DFT results

Task: estimate the LAK on r2SCAN geometries result for a Zn atom (bonded to 4 O; 2.57 Å from the defect) at an O vacancy holding one H (charge +1; as H on metal; the missing O was bonded to 2 In, 1 Ga and 1 Zn; nearest metals Ga at 1.9 Å, In at 2.4 Å, In at 2.5 Å, Zn at 2.6 Å and In at 3.4 Å) in amorphous phase of In-Ga-Zn-O with 3:1:1 cation stoichiometry (remark: such values missed their lab check; a learned potential made the glass).
Answer: quadrupole coupling C_Q of ⁶⁷Zn -29.5 MHz